Calculated properties

| Compound | Space group | Case | Method | Remark | Result | measured |
|---|---|---|---|---|---|---|
| monoclinic Co₂Pd₃Ni₄(001) slab | C2/m | 11.0 Å film | PET-OMat-S (machine-learned potential) | - | surface energy per unit area 1.94 J m⁻² | - |
| hexagonal Ta₂Mn₃Au | P6₃/mmc | - | GGA-PBEsol | - | V/N 13.7 Å³ per atom | - |
| CaLaCuTe3 | Cmcm | Hg substituting for Cu, 1 in 6 | r²SCAN | - | length of lattice vector a 4.350 angstrom; b lattice parameter 14.38 angstrom; unit cell dimension c 11.97 angstrom; mean dopant–neighbour distance over the 4 closest atoms 2.858 angstrom; per-atom volume change ΔV/V_0 1.022 % | - |
| tetragonal TlGaSe₂ (thallium gallium diselenide) | I4/mcm | (100) facet, 11.9 Å film | HSE | - | calculated band gap 1.30 eV | bulk TlGaSe2 (monoclinic, C2/c): band gap 1.95 eV (indirect) |
| orthorhombic HfNb₂Ge(001) slab | Cmcm | 6.1 Å film | HSE | - | calculated band gap 0.00 eV | - |
| rhombohedral GdZnPO(112̄0) slab | R3̄m | 9.7 Å film | r²SCAN | - | valence band maximum below the vacuum level 4.13 eV | - |
| trigonal CoPdSb₂ | P3̄m1 | - | HSE12 | - | calculated band gap 0.00 eV | - |
| Nb₂Se₃ | - | two-dimensional (2D) nanosheet | OFR2 | - | mean density of states in a window of roughly ±0.4 eV centred on E_F 0.408 states/eV per atom | - |
| trigonal K₂PdNiH₆ | P3̄m1 | Al_Ni center, 1 in 6 | HISS | doubtful | total spin moment per cell 1 μ_B; maximum atom-resolved spin moment 0.378 μ_B | - |
| SrSc2In3 | P4/mmm | (101) surface, 10.4 Å film | r²SCAN | - | surface energy per unit area 0.97 J m⁻² | - |
| tetragonal SrCaO₂ | P4/mmm | - | HSE | - | length of lattice vector a 3.532 angstrom; unit cell dimension c 4.990 angstrom; density ρ 4.260 g cm⁻³; mean nearest-neighbor separation 2.495 angstrom; shortest interatomic distance d_min 2.495 angstrom | - |
| trigonal Pt₃Ag₂(101̄1) slab | P3̄m1 | 9.4 Å film | r²SCAN+SOC | - | mean density of states in a window of roughly ±0.2 eV centred on E_F 0.775 states/eV per atom | - |
| GaBNP | - | neutral V_N center in a sheet, 32-atom cell | GGA-PBEsol | doubtful | conduction band minimum below the vacuum level 3.93 eV | - |
| monoclinic V₅S₈ (pentavanadium octasulfide) | C2/m | Ag_V center (site 3 of 3), 1 in 10 | MACE-MPA-0 (machine-learned potential) | - | substitution energy E_sub 3.40 eV | - |
| orthorhombic LaGa | Cmcm | - | r²SCAN | - | bulk modulus B_0 59 GPa | - |
| orthorhombic Ga₃Al₂P₃Sb₂ | Imm2 | - | r²SCAN | - | harmonic mean of the directional hole effective masses 0.216 m_0 | - |